Simulation summary

ZnCd2SeTe2 (I-4m2), (100) facet, 8.8 Å thick film by TASK → electron affinity 3.08 eV